formula & space group & case & functional & remark & net magnetic moment [μB/atom] \\
\hline
MnRu5Si4 & P4/mmm & - & DFT-LDA & not the ground state & 0.3 \\
CrMn2Co & Fm-3m & +2.4% biaxial strain in the (110) plane, other dimensions held & GGA-PBEsol & doubtful & 1.2 \\
CuMoF6 & P63/mmc & - & GGA-PBEsol & - & 0.1 \\
Y3TiN & Pm-3m & - & PBEsol+SOC & doubtful: the run may have ended in a false, metastable or unconverged electronic or spin state & 0.0 \\
SrRhPdO6 & P312 & - & GGA-PBEsol & - & 0.3 \\
MnPt7 & I4/mmm & ε = +1.5% along [110], all other strain components zero & r2SCAN meta-GGA & - & 0.7 \\
Cs2NaVI6 & P-3m1 & +1.5% shear deformation between [1-100] and [0001] & DFT-LDA & - & 0.2 \\
Cu2GaTiS4 & I-4 & - & WC & - & 0.1 \\